Simulation summary

isolated slab with 8 metal-atom layers built from bulk ferroelectric Pca21 Hf0.5Zr0.5O2 in the (101) orientation, polarization along the c axis, alternating Hf/Zr layers, coverage of 1 NH3 per 37 Å² on each surface by r²SCAN+rVV10 (remark: not checked against measurements; includes the effect of the field from its faces' net charge; it may have no barrier to the lower form; only metastable) -> excess stress per surface in the direction of the 5.04 Å cell edge (positive values tensile) -2.93 N/m, half the slab's total excess 2D stress perpendicular to the 5.04 Å lattice vector (tensile positive) 1.11 N/m, magnitude of the excess shear stress per face along the 5.04 Å cell edge 0.50 N/m